CdPb4Se5 (I4/mmm), (110) plane strained biaxially by +1% by hybrid DFT (HSE06) → electron effective mass 0.22 m0
In4Sb3PS4 (Cm) by DFT-PBEsol → heat of formation -0.30 eV/atom
AuAsF6 (Fm-3m) by DFT (LDA) → heat of formation -1.68 eV/atom
Ba3ZnO4 (Amm2) by hybrid DFT (HSE06) → heat of formation -2.18 eV/atom
MnTaSe3 (P21/m), at 4 GPa by DFT (LDA) → DOS near E_F (about ±0.2 eV) 0.502 states/eV per atom, highest spin magnetic moment among all atomic sites 2.955 Bohr magnetons
Rb2CoF4 (I4/mmm), ferromagnetic order by DFT (r2SCAN) (remark: doubtful: the run may have ended in a false, metastable or unconverged electronic or spin state) → DOS near E_F (about ±0.4 eV) 0.401 states/eV per atom, degree of spin polarisation around E_F -100 %
CH3F2NOS (P-1), at a pressure of 0.5 GPa by HSE06+D3 → electron effective mass 0.95 m0
PtNb2S6 (C2/m), (001) plane strained biaxially by +2.4% by r2SCAN+D3(BJ) → volume 20.0 Å³/atom
C8H8BrNO2 (P2_1), at a pressure of 2 GPa by r2SCAN+D3(BJ) → softest optical mode frequency at q = 0 (negative if unstable) 36.16 cm^-1
V4Rh4As3P (Pm) by DFT-PBEsol → volume 13.7 Å³/atom
layered perovskite strontium pyroniobate (Cmc2_1), (001) plane strained biaxially by -4.5% by hybrid DFT (HSE06) → calculated band gap 4.58 eV [experimental value: unstrained Sr2Nb2O7 (layered perovskite, Cmc21): band gap = 3.9 eV]
C6H18B3Cl6N3Ge3 (R3c) by SevenNet-0+D3(BJ) (machine-learned potential) → Hill shear modulus 6.65 GPa, E_VRH 16.97 GPa, stiffness matrix element C11 24.87 GPa, stiffness matrix element C12 11.35 GPa, stiffness matrix element C13 6.18 GPa, stiffness matrix element C33 19.14 GPa